First-principles data

When C₁₀H₆Br₆N₂O₂ [#2] is calculated with rVV10, the ΔEf is -0.22 eV atom⁻¹.

We ran RPA@r²SCAN on SnSeHBr [#160] and found that its ΔEf is 0.12 eV atom⁻¹.

We ran rMS-RPBEl on Ta4TiCrFe2 [P4/mmm] (remark: doubtful: it includes the strain energy of another functional's geometry) and found that its ΔEf is -0.10 eV atom⁻¹.

We ran SevenNet-0 (machine-learned potential) on Cd₃Zn₃S₂Se₄ [#156] and found that its ΔEf is -0.66 eV atom⁻¹.

When Mg₄Au₃Ge [#166] is calculated with SCAN (remark: doubtful: it includes the strain energy of another functional's geometry), the ΔEf is -0.61 eV atom⁻¹.

We ran PBEsol on IrSn [#14] and found that its ΔEf is -0.08 eV atom⁻¹.

We ran r2SCAN on Sn₂TiGe₃Se₁₂ [#1] and found that its ΔEf is -0.42 eV atom⁻¹.

When Pb₆Zn₄Se₂TeS₇ [#6] is calculated with WC (remark: doubtful: it includes the strain energy of another functional's geometry), the ΔEf is -0.54 eV atom⁻¹.

We ran PET-MAD-S 1.6 (machine-learned potential) on CuAgAl₂Te₄ [#40] and found that its ΔEf is -0.38 eV atom⁻¹.

When SnSi₂ [#139] is calculated with r²SCAN+SOC (remark: doubtful: it includes the strain energy of another functional's geometry), the ΔEf is 0.58 eV atom⁻¹.

We ran BEEF-vdW on FePt₆Cu [#139] (remark: doubtful: it includes the strain energy of another functional's geometry) and found that its ΔEf is -0.11 eV atom⁻¹.

When CoNi₄ [#166] is calculated with r²SCAN-L (remark: doubtful: it includes the strain energy of another functional's geometry), the ΔEf is 0.00 eV atom⁻¹.

When CdZnO₂ [#141] is calculated with PBEsol, the ΔEf is -1.19 eV atom⁻¹.

When CoPd4Ga5 [P4/mmm] is calculated with PBEsol, the ΔEf is -0.53 eV atom⁻¹.

We ran HSE06 on SrAg₂Pt [#63] and found that its ΔEf is -0.36 eV atom⁻¹.

We ran PBEsol on Ag₁₀Au₂In₃Bi [#47] and found that its ΔEf is -0.04 eV atom⁻¹.